Calculated properties

[rMS-RPBEl] HfS2 in Pca21: enthalpy of formation = -1.34 eV atom⁻¹